Task: estimate the r2SCAN result for the (0001) surface of Pt1 Rh3 (P6₃/mmc, hexagonal) (film 6.6 angstroms in thickness).
Answer: surface energy 2.0 J/m2

Q: What does vdW-DF-C09 give for the (112̄0) surface of Au2 Ba1 La1 Sn2 (P3̄m1, trigonal) (film 7.2 angstroms in thickness) (remark: doubtful: it includes the strain energy of another functional's geometry)?
A: The surface energy is 1.1 J/m2.

Task: estimate the PBEsol result for the (112̄0) surface of Co1 F6 Mg1 Sn1 (P312, trigonal) (film 8.0 angstroms in thickness).
Answer: surface energy 0.4 J/m2

Task: estimate the LDA result for the (101̄0) surface of Au4 Y1 Zn3 (R3̄m, rhombohedral) (film 5.1 angstroms in thickness) (remark: doubtful: it includes the strain energy of another functional's geometry).
Answer: surface energy 1.3 J/m2

Q: What does HSE06 give for the (10-10) surface of Sr6RhSb2 (P-62m) (7.5 Å film) (remark: doubtful: it includes the strain energy of another functional's geometry)?
A: The surface energy is 0.4 J/m2.

Q: What does SG4 give for the (10-11) surface of Ta2Nb5Co6 (R-3m) (12.6 Å film) (remark: doubtful: it includes the strain energy of another functional's geometry)?
A: The surface energy is 3.2 J/m2.

Q: What does HSEsol give for the (11-20) surface of Sc2SbTe (R3m) (8.1 Å film) (remark: doubtful: it includes the strain energy of another functional's geometry)?
A: The surface energy is 0.9 J/m2.

Q: What does HSEsol give for the (101) surface of Ag9 Cu1 (P4/mmm, tetragonal) (film 11.3 angstroms in thickness) (remark: doubtful: it includes the strain energy of another functional's geometry)?
A: The surface energy is 1.1 J/m2.